{"formula": "(111) surface of iridium with 25% of its fcc hollows occupied by oxygen in a 2×2 superstructure", "case": "surface Ir atom (bonded to H and 9 Ir; 1.2 Å below the adsorbate-free surface's top heavy atom) beside intact adsorbed SiH(NMe2)3, 0.98 nm⁻² coverage", "xc": "r2SCAN on r2SCAN+rVV10 geometries", "remark": "at best metastable, as a reacted form is lower", "atoms-in-molecules (AIM) charge on Ir in the ground state [e]": -0.01, "atoms-in-molecules (AIM) charge on Ir with the core vacancy present and its charge counted [e]": -0.17}